Calculated properties

1. am-InGaZnO<sub>4</sub>, O atom (bonded to 1 In, 1 Ga and 2 Zn at 1.87 to 2.38 Å), undefected host, quenched structure no. 7: r2SCAN meta-GGA (remark: such values missed their lab check; a learned potential made the glass) ¹⁷O quadrupolar coupling constant C_Q 4.09 MHz, asymmetry parameter η of the electric field gradient tensor 0.12